PBEsol ΔSCF on r2SCAN geometries run on indium phosphide (InP), point defect Se(P), charge +1, atom: P with 4 In at 2.53 to 2.57 Å, 4.2 Å from the defect (remark: such values missed their lab check, which had only other elements; one k-point can split like atoms by about 0.3 eV) finished: core-level P 2p binding-energy shift (relative to the perfect crystal) = 0.27 eV